Simulation summary

Task: estimate the RPBE ΔSCF on r²SCAN+rVV10 geometries result for a surface Mo atom (bonded to 10 Mo, and to C of the adsorbate; level with the adsorbate-free surface's top heavy atom; one of 2 alike) beside intact adsorbed thiophene on clean Mo(110) (areal coverage of 0.89 per square nanometer) (remark: its lab check passed, but had no case like this; at best metastable, as a reacted form is lower).
Answer: core-level Mo 3d5/2 binding energy (from the Fermi level, calibrated to one measured line) 227.72 eV and core-level Mo 3d5/2 binding-energy shift (relative to the substrate's own line) -0.17 eV